First-principles data

Ta2NbSn2 [P4/mbm, no. 127] / HSE06 (remark: without LO-TO splitting) / highest zone-center phonon frequency: 256 cm⁻¹
CaMnF6 [R-3, no. 148], [0001] axis strained uniaxially by -4.5% / SevenNet-l3i5 (machine-learned potential) / energy relative to the unstrained cell: 2.689 meV/atom / uniaxial stress, positive in tension: -1.108 GPa
SrNi2Si2 [I4/mmm, no. 139], (001)-plane biaxial strain: -1.2% / MS0 / density of states within about 0.2 eV of the Fermi level: 0.559 states/eV per atom / energy relative to the unstrained cell: 2.329 meV/atom / mean in-plane stress, positive in tension: -1.972 GPa
ZrAuCuIn [F-43m, no. 216], cell parameters taken from ZrIrCuIn / PBEsol / electron-phonon coupling constant λ: 0.458 / electrons' mean free path at 300 K: 5.774 nm